Simulation summary

crystal, space group, system, functional, remark, result
ZrTaRu, I4mm, "(110) surface, 11.3 Å thick", LDA, -, calculated band gap 0.00 eV
MgHgS₂, R3̄m, "(112̄0) surface, 3.9 Å thick", HSE, -, electron affinity 3.25 eV
Rb₂HfClBr₅, I4mm, "substitutional tellurium on the bromine site (Te(Br)) (5-fold site), substituted fraction x = 1/20", DD-PBE0, -, net spin moment of the cell 1 μB; largest spin moment on one atom 0.553 μB
Hf₂RuPdBi₂, I4̄2d, "(010) surface, 4.5 Å thick", HISS+SOC, -, calculated band gap 0.56 eV
BeZnS₂, I4̄2d, -, GGA-PBEsol, -, lowest optical phonon at the zone centre (negative if imaginary) 111.9 cm⁻¹
BiSeBr, P6₃mc, "2D sheet, 3 monolayers", HSE06+D3, -, cleavage energy 0.19 J/m2
HgZn₃Se₂Te₂, P3m1, "substitutional bismuth on the selenium site (Bi(Se)) (next to 4 Zn), substituted fraction x = 1/8", HSE03, doubtful, net spin moment of the cell 0.000 μB; largest spin moment on one atom 0.053 μB
LaHf₂Zn₉, R3̄m, "neutral hafnium vacancy (V(Hf)), 36-atom supercell", GGA-PBEsol, -, density of states within about 0.4 eV of the Fermi level 0.564 states/eV per atom
Y₂SSe₂, Immm, "(010) surface, 11.2 Å thick", LDA, -, calculated band gap 1.24 eV
W₂Fe₃Si, P6₃/mmc, -, v2-sregTM, -, density of states within about 0.4 eV of the Fermi level 0.861 states/eV per atom; spin polarisation near the Fermi level -29.39 %; largest spin moment on one atom 1.568 μB
GdCoSi3, I4mm, -, HSE, -, density of states within about 0.2 eV of the Fermi level 0.237 states/eV per atom; spin polarisation near the Fermi level -0.32 %; largest spin moment on one atom 7.068 μB
VMnNiGa, F4̄3m, -, r²SCAN, -, density of states within about 0.4 eV of the Fermi level 0.886 states/eV per atom
Y2GaSi2, P4/mbm, "Cu substituting for Ga, 1 in 6", SevenNet-l3i5 (machine-learned potential), -, substitution energy 0.16 eV
Ta₂AlC MAX phase, -, "substitutional lithium on the tantalum site (Li(Ta)), substituted fraction x = 1/16", HSEsol, -, density of states within about 0.4 eV of the Fermi level 0.237 states/eV per atom
TaNbW₂, Fm3̄m, "(110) surface, 6.8 Å thick", r²SCAN, -, surface energy 3.09 J/m2
Ca₄Mg, I4/m, "(101) surface, 11.1 Å thick", MVS, -, calculated band gap 0.00 eV
ThIrAl, P-62m, "(10-10) surface, 12.3 Å film", HSE, -, calculated band gap 0.00 eV
SrTaNO₂, I4cm, "substitutional yttrium on the strontium site (Y(Sr)), substituted fraction x = 1/8", r²SCAN, -, lattice constant a 5.579 Å; lattice constant c 8.322 Å; mean distance from the doped site to its 8 nearest neighbours 2.565 Å; change in volume per atom -1.677 %
InBi, Pmmn, "(010) surface, 11.3 Å thick", PET-OMat-S (machine-learned potential), -, surface energy 0.20 J/m2
mitrofanovite Pt₃Te₄, R3̄m, "substitutional indium on the platinum site (In(Pt)) (next to 6 Te), substituted fraction x = 1/12", TM, -, density of states within about 0.4 eV of the Fermi level 0.407 states/eV per atom
V5MoFe4, P4/mmm, "(110) surface, 4.1 Å film", PBEsol+DMFT, -, largest lasting moment of a d shell in the paramagnet 0.666 μB; largest instantaneous moment of a d shell 2.051 μB; mass enhancement of the quasiparticles 1.599
SnHgSe₂, R3m, -, HSE06+D3, -, lattice constant a 4.197 Å; lattice constant c 24.33 Å; density 6.408 g/cm³; mean distance to the nearest neighbour 2.667 Å; mean distance from Hg to its 4 nearest neighbours 2.652 Å
LaCuNiGe₂, P4/nmm, "(100) surface, 6.3 Å thick", HSE, -, calculated band gap 0.00 eV
HfNb₃O₆, R3̄, "substitutional yttrium on the hafnium site (Y(Hf)), substituted fraction x = 1/4", GGA-PBEsol, "doubtful: the moment doesn't fit the electron count, so bands are partly filled on this k-mesh", net spin moment of the cell 0.720 μB; largest spin moment on one atom 0.042 μB